* Pt2Mo-type VNi2 (Immm): HISS computed electronic band gap 0.0 eV
* LaMnFePb2 (I-4m2): PBEsol+SOC (remark: not the ground state) computed electronic band gap 0.0 eV
* ordered Mg0.5Zn1.5Pt (P6/mmm, No. 191): LDA computed electronic band gap 0.0 eV
* CdSnO2 (I-42d, No. 122): HSE computed electronic band gap 0.0 eV
* In2Ga2AlSb5 (R3m, No. 160): rev-vdW-DF2 computed electronic band gap 0.0 eV
* SrZn2AgGa (I4mm): HSE computed electronic band gap 0.0 eV
* YScN2 (Pmmn), -0.75% biaxial strain in the (001) plane: r2SCANh computed electronic band gap 1.0 eV
* ScHfRh2 (Fm-3m, No. 225): rev-vdW-DF2 computed electronic band gap 0.0 eV
* WIr (P4/mmm, No. 123): r²SCAN computed electronic band gap 0.0 eV
* Na4GaI3Cl2 (Cm, No. 8): GGA-PBEsol computed electronic band gap 3.2 eV
* Ca2AuIn3 (Cm, No. 8): HSEsol+SOC computed electronic band gap 0.0 eV
* ordered Mg0.75Zn0.25Te (R-3m, No. 166): r2SCAN+D3(BJ) (remark: doubtful: the gap is so narrow that the bands may be crossed or inverted) computed electronic band gap 0.1 eV
* ZnIn2SiN4 (I-42m), on the lattice of ZnIn2GeN4: WC computed electronic band gap 0.7 eV
* Ba2SrZn (Cmm2, No. 35): HSE computed electronic band gap 0.0 eV
* WRu3N4 (P3m1, No. 156): r²SCAN computed electronic band gap 0.0 eV
* BNbO4 (I41/amd): HSE computed electronic band gap 4.2 eV